According to HSE06 on r2SCAN+rVV10 geometries, an O-site vacancy at the (010)-plane 180° domain wall in Pca2₁ orthorhombic HfO2 (with the tetragonal pattern kept and the polar layers in register, at +1% biaxial strain across the polar axis, charge +2, defect at (0.25, 0.75, 0.25) of the non-polar parent's cell, 3-fold O site, one defect per 53 Å² of wall) (remark: not checked against measurements; the wall slides freely from some places; the wall is held partway through a step, so it depends on the defects' spacing; uncorrected for its images' field, which can attract the wall) has a defect-to-DW binding energy (positive means attraction) of 0.496 eV.
According to PBEsol on r2SCAN+rVV10 geometries, 180° domain wall on (010) in ferroelectric orthorhombic Pca2_1 Hf0.5Zr0.5O2 with Al substituted for Hf at the wall (tetragonal pattern preserved, polar layers aligned, layered cation order alternating along c, ε = -1% biaxial ⊥ polar axis, q = -1, site (0, 0, 0) in the non-polar parent cell, 53 Å² of wall per defect) (remark: not checked against measurements; the wall slides freely from some places; the wall is held partway through a step, so it depends on the defects' spacing; uncorrected for its images' field, which can attract the wall) has a defect-to-DW binding energy (positive means attraction) of 0.354 eV.